Calculated properties

MgSe in Cmc21, #36 by PBEsol => volume 26.1 Å³/atom
Ir2PdSi2 in P-3m1, #164 by r2SCAN => resistivity times mean free path, ρλ (along c) 15.66 10⁻¹⁶ Ω m²
PbZn2GeP4 in I-4, #82 by PBEsol (remark: doubtful) => mean electron mass 0.33 m_e
NiRu2Mo in P-6m2, #187, at 1.5 GPa by r2SCAN => density of states within about 0.2 eV of the Fermi level 1.260 states/eV per atom, mean Fermi velocity 3.223 10⁵ m/s, Drude plasma energy (mean over directions) 6.061 eV, Drude plasma energy (in the basal plane) 6.359 eV, Drude plasma energy (along c) 5.416 eV, resistivity times mean free path, ρλ (mean over directions) 5.787 10⁻¹⁶ Ω m²
Ni4SiAs3 in P-6m2, #187 by PBEsol => density of states within about 0.2 eV of the Fermi level 0.482 states/eV per atom, shear modulus (Hill average) 57.30 GPa, Young's modulus (Hill average) 153.8 GPa, elastic constant C11 220.0 GPa, elastic constant C12 145.7 GPa, elastic constant C13 120.0 GPa
SnSr2O4 in Cmce, #64, at 2.5 GPa by HSE06 => lowest optical phonon at the zone centre (negative if imaginary) 17.09 cm⁻¹
CrCa2SbO6 in C2/m, #12 by r2SCAN => bulk modulus 178 GPa
AgCd2GaTe4 in I-42m, -0.5% biaxial strain in the (001) plane by MS1 => energy relative to the unstrained cell 0.363 meV/atom, mean in-plane stress, positive in tension -0.254 GPa